[PBEsol] Ta5Mn3 [P4/mmm, #123]: formation energy from the elements = -0.20 eV per atom
[r2SCAN+rVV10] CaV2In4 [I4/mmm, #139], using the CaTi2In4 cell parameters: electronic density of states near the Fermi level (within about 0.2 eV) = 0.651 states/eV per atom, degree of spin polarisation around EF = -1.47 %, max. atomic spin moment ms = 2.355 μB
[PBEsol] Sb7O5F11 [C2], at 5 GPa (remark: doubtful): mh* (harmonic average over directions) = 4.636 m0
[r2SCAN+SOC] Ti2PtSiGe [Cmmm, #65] (remark: doubtful: the average over energy may be far from the value at the Fermi level itself, and can even change the other way): electronic density of states near the Fermi level (within about 0.4 eV) = 0.599 states/eV per atom